cubic ZnS (111) (F$\bar{4}$3m, #216) (18.7 Å slab, with a stepped cut in a cell of 7.63 × 7.63 Å at 60°, on one of the slab's two faces, for the S atom 0.15 Å below the outermost atom) was studied in r2SCAN (remark: may depend on the slab's thickness), where its q$_{Bader}$ equals -0.95 e and its minimum S-Zn distance equals 2.343 angstrom.